## a-HfO$_2$ with a surface OH coverage of 6.7 per nm², reaction O-H* + Y(MeCp)3 → O-Y(MeCp)2* + MeCpH (Y(MeCp)3 = tris(methylcyclopentadienyl)yttrium) at a full inhibitor layer of aniline (bound by aniline + OH* → C6H6N* + H2O; 4.2 per nm²), supercell area of 1.19 nm²
r²SCAN+rVV10 results
remark: not checked against measurements; a surface atom is drawn up, over an unknown barrier; from a constrained structure, not a true saddle; one patch of a glass that a learned potential made
E$_{TS}$ − E(separated reactants): 2.54 eV
surface reaction barrier starting from the adsorbed state: 3.41 eV
TS energy on the inhibited surface relative to that on the uninhibited surface, each at its best site: 3.52 eV